{"compound": "Sc5Ga4Al", "space_group": "P4/mmm", "method": "r²SCAN", "bulk modulus [GPa]": 83}
{"compound": "ordered AgIn0.5Ga0.5Te2", "space_group": "No. 121", "method": "r²SCAN+rVV10", "field gradient Vzz (Ag) [×10²¹ V/m²]": -2.92, "field gradient's asymmetry (Ag)": 0.00, "field gradient Vzz (In) [×10²¹ V/m²]": 2.75, "field gradient's asymmetry (In)": 0.00, "quadrupole coupling size (In) [MHz]": 51.4, "highest NQR line (In) [MHz]": 8.56}
{"compound": "CoPd", "space_group": "No. 51", "method": "r²SCAN", "absorption of a small sphere in water (400 to 700 nm) [μm²/μm³]": 14, "absorption of a small sphere in water (700 to 1350 nm) [μm²/μm³]": 3.9}
{"compound": "FeHf4S8", "space_group": "No. 12", "method": "r²SCAN", "electrons per atom (filled shells, Fe 3d)": 6.6, "band centre from the Fermi level (filled shells, Fe 3d) [eV]": -2.86, "electrons per atom (filled shells, Hf 5d)": 2.7, "electrons per atom (filled shells, S 3p)": 4.6, "band centre from the Fermi level (filled shells, S 3p) [eV]": -4.38}
{"compound": "B7La2Re3", "space_group": "No. 54", "method": "r²SCAN", "interband ε2 (3 eV)": 15, "interband ε2 (5 eV)": 11}
{"compound": "Gd2CoSi2", "space_group": "C2/m", "method": "r²SCAN", "remark": "metallic, and in good metals electrons carry most of the heat", "bulk over shear modulus": 1.44, "longitudinal sound speed [km/s]": 4.78, "transverse sound speed [km/s]": 2.87, "mean sound speed [km/s]": 3.18, "Debye temperature [K]": 353, "minimum lattice thermal conductivity [W/(m K)]": 0.81}
{"compound": "Mg7NiO8", "space_group": "P4/mmm", "method": "r²SCAN+U", "distance to the next valence band of its spin [eV]": 0.00}
{"compound": "D0c AlPt3", "method": "r²SCAN", "permittivity at 633 nm (ε1)": 11, "permittivity at 633 nm (ε2)": 29}
{"compound": "Sr4N2BrCl", "space_group": "R-3m", "method": "HSE", "calculated least direct gap [eV]": 2.93, "calculated band gap with spin-orbit coupling [eV]": 2.91}
{"compound": "Ag2C2CaO6", "space_group": "No. 148", "method": "r²SCAN", "gap slope with pressure [meV/GPa]": 27.2, "calculated gap slope with log volume [eV]": -1.92, "calculated least direct gap slope with log volume [eV]": -1.26, "hydrostatic bulk modulus [GPa]": 70.6}
{"compound": "TlCoCrSe3", "space_group": "P21/m", "method": "r²SCAN shifted to the HSE06 gap", "refractive index at long wavelengths": 3.21, "electronic permittivity": 10.3, "refractive index at 589 nm": 3.61, "birefringence at long wavelengths": 0.298, "birefringence at 589 nm": 0.519, "onset of direct absorption at 1 per μm [eV]": 1.19}
{"compound": "Tl3LaY2Te6", "space_group": "C2/m", "method": "r²SCAN+rVV10", "electrons per atom (filled shells, Tl 6s)": 1.9, "band centre from the valence band top (filled shells, Tl 6s) [eV]": -5.26, "electrons per atom (filled shells, Tl 6p)": 1.0, "electrons per atom (filled shells, La 5d)": 1.9, "electrons per atom (filled shells, La 4f)": 0.2, "band centre from the valence band top (filled shells, La 4f) [eV]": -1.81}